Computed values

1. diffusion of the pair of substitutional Ti and a vacancy on Si sites along the (112)[1-10] symmetric tilt grain boundary in C11b MoSi2: PBEsol (remark: not checked against measurements) defect formation energy at the boundary minus that of the same defect in bulk MoSi₂ -2.23 eV